When a neutral tellurium-site vacancy (V_Te) (site 4 of 7) in ordered Zr0.75Ti0.25Se0.25Te1.75 (No. 156) (36-atom supercell) is calculated with rVV10, the DOS within ~0.4 eV of EF is 0.579 states/eV per atom.
We ran SOGGA on the (0 0 1) surface plane of Zr2PtGe2 (No. 12) (film 17.4 angstroms in thickness) and found that its DOS within ~0.2 eV of EF is 0.670 states/eV per atom.
When a neutral tantalum-site vacancy (V_Ta) in Ta2Mo3 (No. 166) (35-atom supercell) is calculated with DFT-HSE06, the DOS within ~0.4 eV of EF is 0.515 states/eV per atom.
When substitutional zinc on the mercury site (Zn_Hg) in Cu2HgGeS2Se2 (No. 42) (on 1 of 4 sublattice sites) is calculated with DFT-HSE06, the theoretical largest eigenvalue gap in the neighborhood of the Fermi level is 0.969 eV and the theoretical gap between the highest occupied and lowest unoccupied levels is 0.969 eV.
When the (1 0 0) surface plane of CoAu8 (No. 139) (film 17.4 angstroms in thickness) is calculated with DFT-r2SCAN (remark: not the ground state; doubtful: the reference from which the result counts may be unsound), the surface energy is 0.97 J/m^2.
When a neutral germanium-site vacancy (V_Ge) (site 1 of 7) in Ge7Si2C3 (No. 8) (36-atom supercell) is calculated with GFN1-xTB (tight binding), the DOS within ~0.4 eV of EF is 0.184 states/eV per atom.
When Cu3Al (No. 139) is calculated with AM05, the DOS within ~0.4 eV of EF is 0.296 states/eV per atom.
When a neutral silver-on-aluminum antisite (Ag_Al) (site 2 of 3) in Ba2Ag3Al4Sn (No. 115) (30-atom supercell) is calculated with DFT-HSE06, the DOS within ~0.4 eV of EF is 0.450 states/eV per atom.
We ran DFT-r2SCAN on AgAu5Zn3Ga6 (No. 12) (widely separated impurity pair) and found that its DOS within ~0.4 eV of EF is 0.346 states/eV per atom and its pair association energy (negative favors association) is -0.007 eV.
When Cs2HgSnTe4 (No. 121) is calculated with DFT-HSE06, the formation energy from the elements is -0.70 eV/atom.
When neutral interstitial zirconium (Zr_i) in SnZr2MoS8 (No. 12) (24-atom supercell) is calculated with DFT-r2SCAN, the DOS within ~0.4 eV of EF is 0.399 states/eV per atom.
We ran DFT-HSE06 on substitutional germanium on the arsenic site (Ge_As) (site 3 of 3) in Ba2Au3CuAs4 (No. 21) (on 1 of 12 sublattice sites) and found that its DOS within ~0.4 eV of EF is 0.296 states/eV per atom.